First-principles data

Compound	Space group	System	Method	Result
NbTi$_{3}$Si$_{2}$Ge$_{2}$	Pmm2	+1.6% biaxial strain parallel to (001), zero out-of-plane strain	r2SCAN meta-GGA	density of states within about 0.2 eV of the Fermi level 0.470 states/eV per atom; energy relative to the unstrained cell 8.393 meV/atom; mean in-plane stress, positive in tension 5.457 GPa
cubic tetranickel nitride	-	-	DFT (PBEsol)	density of states within about 0.2 eV of the Fermi level 1.531 states/eV per atom; spin polarisation near the Fermi level -46.92 %; largest spin moment on one atom 0.660 μB